monoclinic ordered PtSe$_{1.5}$Te$_{0.25}$S$_{0.25}$ in Cm, no. 8 by rev-vdW-DF2 -> formation energy from the elements -0.38 eV atom⁻¹
monoclinic ordered Mg$_{0.5}$Zn$_{0.5}$Se in Pm, no. 6 by PET-OMat-S+D3(BJ) (machine-learned potential) -> formation energy from the elements -0.93 eV atom⁻¹
orthorhombic ordered PbS$_{0.75}$Se$_{0.25}$ in Pmmn, no. 59 by MS0 (remark: doubtful: it includes the strain energy of another functional's geometry) -> formation energy from the elements -0.50 eV atom⁻¹
W2Mo3 in I4/mmm by HSE06 (remark: doubtful: it includes the strain energy of another functional's geometry) -> formation energy from the elements -0.01 eV atom⁻¹
tetragonal PdRh$_{2}$Ti$_{3}$ in P4/mmm, no. 123 by rMS-RPBEl (remark: doubtful: it includes the strain energy of another functional's geometry) -> formation energy from the elements -0.72 eV atom⁻¹
Sc3Zr in Pmmn by MACE-MPA-0 (machine-learned potential) -> formation energy from the elements -0.01 eV atom⁻¹
orthorhombic Ag$_{5}$AuCu$_{2}$ in Pmm2, no. 25 by r²SCAN -> formation energy from the elements 0.02 eV atom⁻¹
orthorhombic CaCdMg$_{2}$SeTe$_{3}$ in Immm, no. 71 by GGA-PBEsol -> formation energy from the elements -0.93 eV atom⁻¹
rhombohedral As$_{2}$Sn$_{2}$Sr in R$\bar{3}$m, no. 166 by r²SCAN -> formation energy from the elements -0.64 eV atom⁻¹
monoclinic ordered ZrSe$_{0.75}$Te$_{1.25}$ in Pm, no. 6, isolated sheet, 1L by MS0 (remark: doubtful: it includes the strain energy of another functional's geometry) -> formation energy from the elements -1.10 eV atom⁻¹
Ni5GaSe2 in I4/mmm, sheet, 1 layer by r²SCAN+rVV10 -> formation energy from the elements -0.31 eV atom⁻¹
LuCuAs2 in P4/nmm by r²SCAN+SOC (remark: doubtful: it includes the strain energy of another functional's geometry) -> formation energy from the elements -0.86 eV atom⁻¹
orthorhombic BMoTa in Cmcm, no. 63 by rev-vdW-DF2 (remark: doubtful: it includes the strain energy of another functional's geometry) -> formation energy from the elements -0.57 eV atom⁻¹
monoclinic Al$_{3}$Si$_{2}$Y$_{2}$ in C2/m, no. 12 by GGA-PBEsol -> formation energy from the elements -0.61 eV atom⁻¹
orthorhombic Nb$_{4}$PbTa$_{4}$ in Imm2, no. 44 by HSE06 -> formation energy from the elements 0.02 eV atom⁻¹
monoclinic Sc$_{7}$Y$_{3}$ in C2/m, no. 12 by PET-OMat-S (machine-learned potential) -> formation energy from the elements 0.07 eV atom⁻¹
AlC$_{2}$Mo$_{2}$Ti MAX phase by GGA-PBEsol -> formation energy from the elements -0.54 eV atom⁻¹
monoclinic CuGaV$_{2}$ in P2$_{1}$/m, no. 11 by vdW-DF2 -> formation energy from the elements 0.00 eV atom⁻¹
monoclinic ordered CoNiGe$_{1.5}$Si$_{2.5}$ in Cm, no. 8 by optB88-vdW (remark: doubtful: it includes the strain energy of another functional's geometry) -> formation energy from the elements -0.20 eV atom⁻¹
InAlBSb3 in Cm by SevenNet-l3i5 (machine-learned potential) -> formation energy from the elements 0.16 eV atom⁻¹
triclinic NbO$_{5}$V in P$\bar{1}$, no. 2 by r²SCAN -> formation energy from the elements -2.70 eV atom⁻¹
tetragonal ordered MnFe$_{2}$Mg$_{0.5}$Zn$_{0.5}$N in I4/mmm, no. 139 by OFR2 (remark: doubtful: it includes the strain energy of another functional's geometry) -> formation energy from the elements -0.16 eV atom⁻¹
trigonal Ge$_{2}$Sn$_{2}$Sr in P$\bar{3}$m1, no. 164 by HSE06 (remark: doubtful: it includes the strain energy of another functional's geometry) -> formation energy from the elements -0.22 eV atom⁻¹
Li5SbO5 in C2/m by AM05 (remark: doubtful: it includes the strain energy of another functional's geometry) -> formation energy from the elements -1.81 eV atom⁻¹
orthorhombic IrNiZr in Imma, no. 74 by PET-OMat-S (machine-learned potential) -> formation energy from the elements -0.65 eV atom⁻¹
La6SbTe3S2 in C2/m by PET-OMat-S (machine-learned potential) -> formation energy from the elements -1.72 eV atom⁻¹
rhombohedral CaCu$_{2}$Si in R$\bar{3}$m, no. 166 by LDA (remark: doubtful: it includes the strain energy of another functional's geometry) -> formation energy from the elements -0.33 eV atom⁻¹
triclinic CsSSnTe$_{2}$ in P$\bar{1}$, no. 2 by r²SCAN+D3(BJ) (remark: doubtful: it includes the strain energy of another functional's geometry) -> formation energy from the elements -0.72 eV atom⁻¹
triclinic ordered Hf$_{0.5}$Zr$_{0.5}$TaW$_{2}$C$_{4}$ in P$\bar{1}$, no. 2 by PET-OMAD-S (machine-learned potential) -> formation energy from the elements -0.39 eV atom⁻¹
hexagonal GeNiPd in P$\bar{6}$2m, no. 189 by GGA-PBEsol -> formation energy from the elements -0.37 eV atom⁻¹
monoclinic As$_{4}$MoV in Cm, no. 8 by optB86b-vdW (remark: doubtful: it includes the strain energy of another functional's geometry) -> formation energy from the elements -0.33 eV atom⁻¹
monoclinic Hf$_{3}$Se$_{8}$Ta in P2/m, no. 10, isolated sheet, 1L by r²SCAN+D3(BJ) -> formation energy from the elements -1.28 eV atom⁻¹